Computed values

Within r2SCAN meta-GGA, CuSb3P6O24 (R3, no. 146) is found to have a formation energy of -1.95 eV atom⁻¹.

Au5Li5Ge2 (R-3m, no. 166) was studied in r2SCAN meta-GGA, where its formation energy equals -0.45 eV atom⁻¹.

SnIr5Y2Si2 (P4/mbm, no. 127) was studied in r2SCAN meta-GGA, where its formation energy equals -0.89 eV atom⁻¹.

Pd3Sr2As3 (Immm, no. 71) was studied in r2SCAN meta-GGA, where its formation energy equals -0.95 eV atom⁻¹.

Within r2SCAN meta-GGA, Zn2BaSi2 (I4/mmm, no. 139) is found to have a formation energy of -0.35 eV atom⁻¹.

Within r2SCAN+rVV10, Tl2Pb2InBr7 (Imm2) is found to have a formation energy of -0.88 eV atom⁻¹.

Within r2SCAN meta-GGA, Ti5As2S (Pbam, no. 55) is found to have a formation energy of -1.08 eV atom⁻¹.

Within r2SCAN meta-GGA, Ni2Ra3H12 (P-3m1, no. 164) is found to have a formation energy of -0.35 eV atom⁻¹.

Within r2SCAN+U, Ta2PuO7 (C2/m, no. 12) is found to have a formation energy of -3.33 eV atom⁻¹.

Sn2NaSbCl8 (P2/m, no. 10) was studied in r2SCAN+rVV10, where its formation energy equals -1.27 eV atom⁻¹.

Within r2SCAN meta-GGA, SnIn4Zn3Sr2 (P-4m2, no. 115) is found to have a formation energy of -0.37 eV atom⁻¹.

IrRh2Ta (P4/mmm, no. 123) was studied in r2SCAN meta-GGA, where its formation energy equals -0.69 eV atom⁻¹.